Calculated properties

MS0 gives calcium pyroniobate in No. 12 a calculated VBM–CBM gap of 4.54 eV. As measured, Ca2Nb2O7 (phase not stated) has a band gap of 4.3 eV (powder).

LDA predicts that GeSe2 in I-42d (at 6 GPa) has a calculated VBM–CBM gap of 0.33 eV. Measurements on GeSe2 (amorphous) at ambient pressure find an optical gap of 2.2 eV (optical absorption).

r²SCAN gives CoIn12Ni in No. 139 (under biaxial strain of +1.5% in the (110) plane, other dimensions fixed) a calculated VBM–CBM gap of 0.00 eV.

r²SCAN predicts that ordered LaMg2.5Zn1.5 in No. 5 (at the lattice parameters of La2Zn3Ag5) has a calculated VBM–CBM gap of 0.00 eV.

vdW-DF-cx gives Ti3AlC2 in P63/mmc (+3% shear strain between [1-100] and [0001]) a calculated VBM–CBM gap of 0.00 eV. Experimentally, unstrained Ti3AlC2 (MAX phase, P63/mmc) has a band gap of 0 eV (a metal, no gap).

HSE06 predicts that diniobium nitride in No. 141 has a calculated VBM–CBM gap of 0.00 eV. When Nb2N (hexagonal, P63/mmc) is measured, the band gap is 0 eV (a metal, no gap).

rev-vdW-DF2 predicts that HfS8SnV2 in No. 10 (treated as non-magnetic) has a calculated VBM–CBM gap of 0.00 eV.

HSE06 predicts that AlO4W in No. 47 has a calculated VBM–CBM gap of 0.00 eV.

HSE06 predicts that B2Mn5 in No. 15 has a calculated VBM–CBM gap of 0.00 eV.

HSE06 predicts that Sr4Hg3Ga in Pmm2 has a calculated VBM–CBM gap of 0.00 eV.

rMS-RPBEl gives C4H6N2Te2Ge in No. 59 (1 GPa) a calculated VBM–CBM gap of 2.70 eV.

evGW0@PBEsol gives Pb2HfO4 in I4/mmm (at 12 GPa) a calculated VBM–CBM gap of 2.32 eV.

DD-RSH-CAM predicts that rock-salt potassium bromide ([111] axis strained uniaxially by -3%) has a calculated VBM–CBM gap of 7.58 eV. When unstrained KBr (Fm-3m) is measured, the band gap is 7.4 eV.

OFR2 predicts that La2Ni2O5 in No. 55 has a calculated VBM–CBM gap of 0.00 eV.

QSGW gives AlO3Si in No. 162 ((0001) biaxial strain, ε = +1%) a calculated VBM–CBM gap of 8.99 eV.

RS-DDH gives silica in No. 182 (-2.4% strain along [0001], no Poisson relaxation) a calculated VBM–CBM gap of 9.92 eV. When unstrained SiO2 (phase not stated) is measured, the band gap is 9.0 eV (indirect).

PBEsol+DMFT predicts that Mo2ZrVSe8 in Pmm2 has a calculated VBM–CBM gap of 0.00 eV.

mBEEF gives ordered Rb0.75K0.25InSbH in No. 160 a calculated VBM–CBM gap of 0.89 eV.

PBEsol+DMFT gives Co3NiAl2 in Cm (-0.8% biaxial strain in the (100) plane) a calculated VBM–CBM gap of 0.00 eV.

PBEsol gives W3VS7Te in P3m1 (spins ferromagnetic) a calculated VBM–CBM gap of 0.00 eV.

HSE06 gives CoFe4Rh in No. 216 a calculated VBM–CBM gap of 0.00 eV.

r²SCAN gives La4NiO8 in No. 65 ([001] axis strained uniaxially by +0.5%) a calculated VBM–CBM gap of 0.95 eV.

HSE06 gives Ti2Pt2SiGe in P21/m (at 8 GPa) a calculated VBM–CBM gap of 0.00 eV.

evGW@r2SCAN predicts that MgMnF6 in P312 has a calculated VBM–CBM gap of 8.56 eV.

SCAN predicts that ordered Hf0.25Ti0.75O2 in No. 12 has a calculated VBM–CBM gap of 2.28 eV.

sX-LDA predicts that Rb2SnTe4Zn in No. 121 (-1.5% strain along [001], no Poisson relaxation) has a calculated VBM–CBM gap of 1.25 eV.

B3LYP gives yttrium(III) selenide in No. 148 a calculated VBM–CBM gap of 3.10 eV.

HSE06 predicts that copper aluminum ditelluride in No. 122 (-2.25% strain along [001], no Poisson relaxation) has a calculated VBM–CBM gap of 2.25 eV. Experiment gives unstrained CuAlTe2 (I-42d) a band gap of 2.06 eV (approximate).

SG4 predicts that Ge2Mn3V3 in No. 25 has a calculated VBM–CBM gap of 0.00 eV.

r²SCAN gives AsCuGa2Se2 in No. 119 a calculated VBM–CBM gap of 0.18 eV.

HSE06+D3 gives BrCN in No. 44 a calculated VBM–CBM gap of 6.36 eV.

HSE06 predicts that Ge7PbSeTe7 in No. 8 (-4.5% strain along [100], no Poisson relaxation) has a calculated VBM–CBM gap of 0.60 eV.